compound & space group & case & method & remark & result & lab value \\
\hline
ordered In0.6Ga0.4P0.8As0.2 & R3m & - & GGA-PBE & - & mean atomic volume 24.8 A^3/atom & - \\
LaB6 & Pm-3m & at 4 GPa & GGA-PBEsol & without LO-TO splitting & highest optical phonon frequency at Γ 1331 cm⁻¹ & LaB6 (Pm-3m) at ambient pressure: highest zone-centre phonon 1242 cm⁻¹ (A1g mode, Raman) \\
Be2MgN2 & P-3m1 & - & r²SCAN & - & calculated lowest direct band-gap energy E_dir 5.835 eV & - \\
CO2 (carbon dioxide) & Fm-3m & - & GGA-PBE & - & formation energy per atom 2.31 eV per atom & - \\
VTiSSe3 & Pm & - & GGA-PBE & - & net spin moment 0.17 μB/atom & - \\
Cu3O2Se & P-6m2 & at p = 2.5 GPa & PET-MAD-S 1.6 (machine-learned potential) & - & mean atomic volume 13.3 A^3/atom & - \\
NiPtFe2 & Pmmm & (010) in-plane biaxial strain of +3% & PET-OMat-S (machine-learned potential) & - & strain-induced change in total energy 13.82 meV/atom; ⟨σ_∥⟩ (tension positive) 5.384 GPa & - \\
HfSi5N8 & Pm & - & PET-OMat-S+D3(BJ) (machine-learned potential) & without LO-TO splitting & highest optical phonon frequency at Γ 1097 cm⁻¹ & - \\
Mg3Pb3S2Se4 & P4mm & - & GGA-PBE & doubtful & conduction-band effective mass 0.26 m_0 & - \\
GaAgAsCl & I2_12_12_1 & - & MACE-MPA-0 (machine-learned potential) & without LO-TO splitting & highest optical phonon frequency at Γ 260 cm⁻¹ & - \\
ordered Pb3SnSe1.5Te2.5 & Amm2 & (001) in-plane biaxial strain of -0.5% & PET-OMat-S (machine-learned potential) & - & mean atomic volume 32.6 A^3/atom & - \\
VH2 (vanadium dihydride) & Fm-3m & lattice parameters set to TiH2 values & WC & - & net spin moment 0.00 μB/atom & - \\